Calculated properties

* Cd₃S₂Te (Cm), biaxial ε∥ = +1.5%, (001) plane: HSE06 longest S bond length in the first coordination shell 2.653 Å, perpendicular strain ε⊥ along the (001) normal -1.212 %
* Cu₄ZnCdSi₂S₄Se₄ (P1), -1% uniaxial strain parallel to [010]: r²SCAN longest S bond length in the first coordination shell 2.541 Å, mean ε_trans 0.302 %